With PBEsol, we obtain for the (010) surface of MnFe3PtNi3 in Imm2 (9.0 Å film) a density of states within about 0.2 eV of the Fermi level of 1.054 states/eV per atom, a spin polarisation near the Fermi level of -33.34 % and a largest spin moment on one atom of 3.825 μB.
Calculations on BiSc8Sb5 in I-4 with HSE06 yield a density of states within about 0.4 eV of the Fermi level of 0.814 states/eV per atom.
Calculations on D022 Al3Nb with MS-B86bl yield a density of states within about 0.4 eV of the Fermi level of 0.162 states/eV per atom.
With PBEsol, we obtain for Ru2ScP2 in I4/mmm (remark: without LO-TO splitting) a highest zone-center phonon frequency of 517 cm⁻¹.
Calculations on the Ge_{P} defect in NbKP2O8 in C2/c (1 in 8) with r2SCAN+D3(BJ) yield a net spin moment of the cell of 1 μB and a largest spin moment on one atom of 0.663 μB.
With PBEsol, we obtain for the MnKRbF6 (110) surface in F-43m (5.9 Å film) a surface energy of 0.15 J/m².
Calculations on Zr substituting for Ta in Ta2O5 in Pmmn (12.5% Zr) with r2SCAN (remark: doubtful: the moment doesn't fit the electron count, so bands are partly filled on this k-mesh) yield a net spin moment of the cell of 0.752 μB and a largest spin moment on one atom of 0.173 μB.
With r2SCAN+rVV10, we obtain for the Al2AuMg8 (001) surface in Immm (7.1 Å film) (remark: doubtful: it includes the strain energy of another functional's geometry) a surface energy of 0.93 J/m².
Calculations on the Te_{S}⁰ defect (next to 2 Mo and 1 Re) in ReMoS2Te2 in Imm2 (24-atom cell) with r2SCAN yield a density of states within about 0.4 eV of the Fermi level of 0.417 states/eV per atom.
With r2SCAN, we obtain for the Ge_{Bi} defect in Al2Bi2BaO7 in R32 (1 in 8) a substitution energy of -0.24 eV.
With HSE06, we obtain for the Y_{V} defect in D022 Al3V in I4/mmm (1 in 9) a density of states within about 0.4 eV of the Fermi level of 0.200 states/eV per atom.
Calculations on the B_{Si} defect (site 3 of 4) in Ge5Si2 in Cm (1 in 12) with HSE06 yield a computed widest gap near the Fermi level of 0.862 eV and a computed gap between filled and empty levels of 0.000 eV.
Calculations on Te substituting for Ti in 1T-TiSe2 in P-3m1 (1 in 9) with HSE06+D3(BJ) yield a substitution energy of 4.40 eV.
With LDA, we obtain for Ti3AgAl4 in P2/m a density of states within about 0.4 eV of the Fermi level of 0.747 states/eV per atom.
With HSE03+SOC, we obtain for a sheet of MgAl2Se4 in R-3m (1 layer) an electron affinity of 3.24 eV.
Calculations on K substituting for Ti (15-fold site) in Ti5Sn3 in P63/mcm (1 in 20) with r2SCAN yield a substitution energy of 2.96 eV.
Calculations on the Sn_{Ta}⁰ defect (site 1 of 2) in SnTa3 in P4/mmm (32-atom cell) with r2SCAN yield a density of states within about 0.4 eV of the Fermi level of 0.612 states/eV per atom.
With r2SCAN, we obtain for BaGeAs2 in I-42d a formation energy of -0.72 eV per atom.
With r2SCAN, we obtain for Sc2Y2As2BiSb in Pm an energy of mixing from ScYAsSb and ScYAsBi in the R3m structure of 1.140 meV/atom.
With EAM (force field), we obtain for NiPt2Mg in I4/mmm (remark: doubtful: it relaxed to a cell whose proportions differ from the given one's by over 8%) an elastic constant C44 of 64.33 GPa, a Poisson's ratio (Hill average) of 0.389, a longitudinal speed of sound in a polycrystal of 4.306 km/s, a transverse speed of sound in a polycrystal of 1.837 km/s and an elastic Debye temperature of 251.4 K.
With mBEEF, we obtain for the SnCs2Cl3Br (100) surface in I4mm (13.7 Å film) (remark: doubtful: it includes the strain energy of another functional's geometry) a surface energy of 0.14 J/m².
With MS0, we obtain for the V_{O}⁰ defect (5-fold site) in NiSr2PoO6 in C2/m (30-atom cell) a computed gap between filled and empty levels of 0.114 eV.
With PBEsol, we obtain for Mo5Ti2 in R-3m a computed band gap of 0.00 eV.
With PBEsol, we obtain for BiPtAs in P2_13 a volume of 21.4 Å³ per atom.
With HSE12s, we obtain for RhCoW in Imm2 a density of states within about 0.4 eV of the Fermi level of 0.436 states/eV per atom, a spin polarisation near the Fermi level of -11.73 % and a largest spin moment on one atom of 2.074 μB.
Calculations on In2La3 in Immm with MACE-MPA-0 (machine-learned potential) (remark: without LO-TO splitting) yield a highest zone-center phonon frequency of 119 cm⁻¹.
With HSE06, we obtain for Li substituting for Ag in Mg2Sc3Ag in P4/mmm (25% Li) a density of states within about 0.4 eV of the Fermi level of 0.684 states/eV per atom.
Calculations on the GaAuMg6 (100) surface in I4/mmm (4.9 Å film) with PBEsol yield a work function of 3.91 eV.
With AM05, we obtain for the W3In2O12 (100) surface in Pbcn (13.5 Å film) a surface energy of 0.34 J/m².
Calculations on Ca4RhAg3 in R-3m with LDA yield a density of states within about 0.2 eV of the Fermi level of 0.484 states/eV per atom.
Calculations on a neutral Sc vacancy (site 2 of 2) in Sc5In3N8 in Pmmm (32-atom cell, from the pure elements) with r2SCAN yield a formation energy of 9.79 eV.
Calculations on a neutral Ge vacancy in GeAl2O4 in Ama2 (42-atom cell) with DD-r2SCANH (remark: doubtful) yield a computed widest gap near the Fermi level of 3.513 eV.